{"formula": "B-type Eu2O3", "xc": "r2SCAN", "C46 [GPa]": 5.0}
{"formula": "AlCo8", "sg": "I4/mmm, #139", "xc": "r2SCAN", "volume-normalised absorption cross-section of a small spherical particle in water over 400–700 nm [μm²/μm³]": 15, "volume-normalised absorption cross-section of a small spherical particle in water over 700–1350 nm [μm²/μm³]": 4.1}
{"formula": "Al8Ir2Zn", "sg": "C2/m, #12", "xc": "r2SCAN", "E_form [eV per atom]": -0.51}
{"formula": "Np2O7Sr2", "sg": "P2_1/m, #11", "xc": "r2SCAN", "net magnetization [Bohr magnetons per atom]": 0.00}
{"formula": "AsCoSc4", "sg": "Pnma, #62", "xc": "r2SCAN", "shortest Sc–Co bond length [Å]": 2.56, "shortest Sc–As bond length [Å]": 2.78}
{"formula": "NbNi4P4Ti4", "sg": "I4/m, #87", "xc": "r2SCAN", "⟨q_Bader⟩(Ti) [e]": 1.37, "⟨q_Bader⟩(Nb) [e]": 0.45, "⟨q_Bader⟩(Ni) [e]": -0.14, "⟨q_Bader⟩(P) [e]": -1.34}
{"formula": "IrZr2", "sg": "Pnma, #62", "xc": "r2SCAN", "⟨q_Bader⟩(Zr) [e]": 1.45, "⟨q_Bader⟩(Ir) [e]": -2.90}
{"formula": "C18H26N4NiO4", "sg": "P-1, #2", "xc": "r²SCAN+rVV10", "occupation n_2p per N atom": 3.3, "N 2p-band center vs. VBM (occupied states) [eV]": -5.11, "occupation n_1s per H atom": 0.7, "H 1s-band center vs. VBM (occupied states) [eV]": -6.11, "occupation n_3d per Ni atom": 8.3, "Ni 3d-band center vs. VBM (occupied states) [eV]": -1.58}